{"compound": "In2Ga3AlAs3P3", "space_group": "Cm", "method": "rSCAN", "remark": "doubtful: it includes the strain energy of another functional's geometry", "enthalpy of mixing ΔH_mix from the Cm end members In2Ga3AlP6 and In2Ga3AlAs6 [meV per atom]": 6.876}